DFT results

diffusion of the Si self-interstitial along the (111) twin boundary in MnP-type NiSi by RPBE (remark: not checked against measurements; the defect's lowest form includes an antisite, and might come apart) → segregation energy from the same defect in bulk NiSi (negative if bound) -1.74 eV